Formula & Space group & Functional & DOS near E$_F$ (about ±0.2 eV) [states/eV per atom] & Average Fermi velocity [10⁵ m/s] \\
\hline
ordered Hf$_{0.5}$Zr$_{0.5}$N & P$\bar{6}$m2 & LDA & 0.258 & 4.804 \\